Calculated properties

Calculations on monoclinic strontium calcium bismuth oxide SrCaBi4O8 (Cm, #8) (+2.4% biaxial strain in the (100) plane, other dimensions held) with PET-OMAD-S+D3(BJ) (machine-learned potential) yield a softest optical mode frequency at q = 0 (negative if unstable) of 30.31 cm⁻¹. With rVV10, we obtain for Sn2OH2 (C2/m) (on the lattice of Sn2OF2) a softest optical mode frequency at q = 0 (negative if unstable) of 42.39 cm⁻¹. With PET-OMat-S (machine-learned potential), we obtain for LuCoC2 (Amm2) (+1.5% shear strain between [001] and [010]) a softest optical mode frequency at q = 0 (negative if unstable) of 170.5 cm⁻¹. With EAM (force field), we obtain for TaPt8 (I4/mmm) a softest optical mode frequency at q = 0 (negative if unstable) of 76.52 cm⁻¹. Calculations on tetragonal Ti-Mo-Ni compound Ti2MoNi (P4/mmm, #123) with rev-vdW-DF2 yield a softest optical mode frequency at q = 0 (negative if unstable) of 108.3 cm⁻¹. Calculations on orthorhombic tantalum niobium germanide TaNbGe (Fmmm, #69) (-2% uniaxial strain along [001]) with HSE06 yield a softest optical mode frequency at q = 0 (negative if unstable) of 22.04 cm⁻¹. With PBEsol, we obtain for orthorhombic InGa3AsBi3 (Amm2, #38) (+1% biaxial strain in the (001) plane) a softest optical mode frequency at q = 0 (negative if unstable) of 26.47 cm⁻¹. Calculations on rhombohedral titanium niobium carbide TiNb5C3 (R3, #146) with PBEsol yield a softest optical mode frequency at q = 0 (negative if unstable) of 158.7 cm⁻¹. With r2SCAN, we obtain for trigonal cesium tin lead antimonide Cs4Sn3PbSb4 (P3m1, #156) (-2.4% biaxial strain in the (10-10) plane) a softest optical mode frequency at q = 0 (negative if unstable) of 31.15 cm⁻¹. With r2SCAN+D3(BJ)-ATM, we obtain for K2LiAlH6 (Fm-3m) (-0.8% biaxial strain in the (001) plane) a softest optical mode frequency at q = 0 (negative if unstable) of 159.7 cm⁻¹, a mean high-frequency relative permittivity of 3.293, a polarization-averaged long-wavelength refractive index of 1.815 and a birefringence (ne − no) of 0.007. Calculations on cubic Ti-Ir-Co-Al compound TiIrCoAl (F-43m, #216) (on the lattice of HfIrCoAl) with r2SCAN yield a softest optical mode frequency at q = 0 (negative if unstable) of 153.2 cm⁻¹. With PBEsol, we obtain for triclinic LaTeO3F (P-1, #2) (+1% uniaxial strain along [100], other dimensions held) a softest optical mode frequency at q = 0 (negative if unstable) of 35.18 cm⁻¹, a mean high-frequency relative permittivity of 3.308 and a polarization-averaged long-wavelength refractive index of 1.819. Calculations on tetragonal CaWO4 (calcium tungstate) (I41/a, #88) (+1.5% biaxial strain in the (001) plane) with PBEsol yield a softest optical mode frequency at q = 0 (negative if unstable) of 83.16 cm⁻¹, a mean high-frequency relative permittivity of 3.879, a polarization-averaged long-wavelength refractive index of 1.970 and a birefringence (ne − no) of 0.016. In experiments on unstrained CaWO4 (scheelite, I41/a), the electronic permittivity is 3.65 (in the basal plane) and the size of the birefringence is 0.017 (single crystal, natural gem mineral). In experiments on unstrained CaWO4 (tetragonal, I41/a), the refractive index is 1.92 (anisotropic). Calculations on tetragonal VGeBi (I4mm, #107) with r2SCAN yield a softest optical mode frequency at q = 0 (negative if unstable) of 60.05 cm⁻¹. Calculations on Sr2Ta2O7 (Cmcm) (at 10 GPa) with PBEsol yield a softest optical mode frequency at q = 0 (negative if unstable) of -89.42 cm⁻¹, a mean high-frequency relative permittivity of 4.604 and a polarization-averaged long-wavelength refractive index of 2.146. Calculations on CsCl-type MnPd (-1% biaxial strain in the (110) plane) with PET-OMat-S (machine-learned potential) (remark: not the ground state) yield a softest optical mode frequency at q = 0 (negative if unstable) of 191.9 cm⁻¹.